First-principles data

Compound; Space group; Case; Functional; Remark; Effective mass of electrons [m₀]
GePt4Si2SnZr4; Pm; -; HSE06 hybrid DFT; doubtful; 0.90
N (nitrogen); C2/m; at 1.5 GPa; r2SCAN+D3(BJ); -; 1.62